Formula & Symmetry & Case & Functional & Remark & Result \\
\hline
HfCuPb & P63/mmc & - & PET-OMat-S (machine-learned potential) & - & shear modulus (Hill average) 36.79 GPa; Young's modulus (Hill average) 98.40 GPa; elastic constant C11 140.0 GPa; elastic constant C12 90.07 GPa; elastic constant C13 75.51 GPa; elastic constant C33 145.2 GPa \\
AuCaLaZn & F4̄3m & - & PET-OMAD-S (machine-learned potential) & - & shear modulus (Hill average) 25.81 GPa; Young's modulus (Hill average) 67.22 GPa; elastic constant C11 83.78 GPa; elastic constant C12 42.99 GPa; elastic constant C44 30.21 GPa; Poisson's ratio (Hill average) 0.302 \\
Co₅Ir₄Ni & P4/mmm & - & SevenNet-0 (machine-learned potential) & - & shear modulus (Hill average) 65.97 GPa; Young's modulus (Hill average) 180.3 GPa; elastic constant C11 379.9 GPa; elastic constant C12 160.0 GPa; elastic constant C13 199.7 GPa; elastic constant C33 223.8 GPa \\
I₆Na₂Pd & R3̄ & - & rev-vdW-DF2 & - & shear modulus (Hill average) 7.12 GPa; Young's modulus (Hill average) 18.55 GPa; elastic constant C11 27.73 GPa; elastic constant C12 11.32 GPa; elastic constant C13 11.15 GPa \\
SrCaO4 & C2 & - & MACE-MPA-0 (machine-learned potential) & - & shear modulus (Hill average) 36.27 GPa; Young's modulus (Hill average) 95.35 GPa; Poisson's ratio (Hill average) 0.315; longitudinal speed of sound in a polycrystal 6.020 km/s; transverse speed of sound in a polycrystal 3.132 km/s; elastic Debye temperature 429.4 K \\
BaAl2SnO6 & P4/mmm & - & SevenNet-0 (machine-learned potential) & - & shear modulus (Hill average) 29.14 GPa; Young's modulus (Hill average) 82.71 GPa; elastic constant C11 187.1 GPa; elastic constant C12 185.0 GPa; elastic constant C13 128.7 GPa; elastic constant C33 282.7 GPa \\
C₅CrMo₃W & Amm2 & - & PET-OMat-S (machine-learned potential) & - & shear modulus (Hill average) 238.6 GPa; Young's modulus (Hill average) 582.4 GPa; Poisson's ratio (Hill average) 0.221; longitudinal speed of sound in a polycrystal 8.296 km/s; transverse speed of sound in a polycrystal 4.966 km/s; elastic Debye temperature 758.8 K \\
Cu₄HfSc₅ & P4/mmm & - & PET-OMat-S (machine-learned potential) & - & shear modulus (Hill average) 37.45 GPa; Young's modulus (Hill average) 97.74 GPa; elastic constant C11 121.2 GPa; elastic constant C12 62.95 GPa; elastic constant C13 67.87 GPa; elastic constant C33 111.7 GPa \\
Fe₃MnNi₁₂ & P4/mmm & at the lattice parameters of MnPd₃Ni₁₂ & PET-OMat-S (machine-learned potential) & - & shear modulus (Hill average) 75.44 GPa; Young's modulus (Hill average) 191.7 GPa; elastic constant C11 201.7 GPa; elastic constant C12 109.2 GPa; elastic constant C13 107.5 GPa; elastic constant C33 201.6 GPa \\
Ti2NbWCo4Al4 & Cm & - & SevenNet-l3i5 (machine-learned potential) & - & shear modulus (Hill average) 41.60 GPa; Young's modulus (Hill average) 115.4 GPa; Poisson's ratio (Hill average) 0.387; longitudinal speed of sound in a polycrystal 5.605 km/s; transverse speed of sound in a polycrystal 2.404 km/s; elastic Debye temperature 337.4 K \\
MoPReSb₃ & Cm & - & MACE-MPA-0 (machine-learned potential) & - & shear modulus (Hill average) 49.62 GPa; Young's modulus (Hill average) 130.1 GPa; Poisson's ratio (Hill average) 0.311; longitudinal speed of sound in a polycrystal 4.321 km/s; transverse speed of sound in a polycrystal 2.261 km/s; elastic Debye temperature 280.5 K \\
B₄MgMn₂W & Pmmm & at the lattice parameters of MgCrMn₂B₄ & SevenNet-l3i5 (machine-learned potential) & - & shear modulus (Hill average) 86.30 GPa; Young's modulus (Hill average) 234.0 GPa; Poisson's ratio (Hill average) 0.356; longitudinal speed of sound in a polycrystal 6.781 km/s; transverse speed of sound in a polycrystal 3.209 km/s; elastic Debye temperature 517.8 K \\
NbRh₈ & I4/mmm & - & PET-OMat-S (machine-learned potential) & - & shear modulus (Hill average) 128.1 GPa; Young's modulus (Hill average) 325.5 GPa; elastic constant C11 437.0 GPa; elastic constant C12 94.61 GPa; elastic constant C13 178.3 GPa; elastic constant C33 348.1 GPa \\
BaFMgP & P4/nmm & - & rev-vdW-DF2 & - & shear modulus (Hill average) 30.51 GPa; Young's modulus (Hill average) 76.16 GPa; elastic constant C11 106.8 GPa; elastic constant C12 18.90 GPa; elastic constant C13 34.65 GPa \\
Se₄Sn₃ & Pbam & - & MACE-MPA-0 (machine-learned potential) & doubtful: it relaxed to a cell whose proportions differ from the given one's by over 8% & shear modulus (Hill average) 14.40 GPa; Young's modulus (Hill average) 34.98 GPa; Poisson's ratio (Hill average) 0.214; longitudinal speed of sound in a polycrystal 2.764 km/s; transverse speed of sound in a polycrystal 1.666 km/s; elastic Debye temperature 175.1 K \\
AlGa₂InSb₄ & P4̄2m & - & GGA-PBEsol & doubtful: differences from other cells or methods may come from unequal k-meshes, smearings or other settings & shear modulus (Hill average) 25.82 GPa; Young's modulus (Hill average) 65.82 GPa; elastic constant C11 72.61 GPa; elastic constant C12 36.04 GPa; elastic constant C13 36.58 GPa; elastic constant C33 74.53 GPa \\